With transition-state theory on HSE06-D3(BJ)//r2SCAN+rVV10, we obtain for the reaction O-H* + HfCp(NMe2)3 → O-Hf(C5H5)(NMe2)2* + HNMe2 (HfCp(NMe2)3 = (cyclopentadienyl)tris(dimethylamido)hafnium) at a full inhibitor layer of butyl(dimethylamino)dimethylsilane (bound by SiMe2(nBu)(NMe2) + H* → SiC6H15* + C2H7N; 2.1 per nm²), less one molecule per cell, on a-SiO2 (4.1 OH/nm²) (1.45 nm² surface unit cell, gas-phase pressure of 10 Pa) (remark: not checked against measurements; an unconfirmed saddle; one patch of a glass that a learned potential made; the slab has a lower form; with estimated vibrations) an Ea(from adsorbed state, 250 °C) in the Arrhenius rate law of 0.09 eV, a log10 k_fwd (k_fwd in s⁻¹, adsorbed reactant) at 250 °C of 10.8, a log10 of the back-reaction rate constant in s⁻¹ at 250 °C of 5.5 and a base-10 logarithm of the reactive sticking coefficient, 250 °C of 0.0.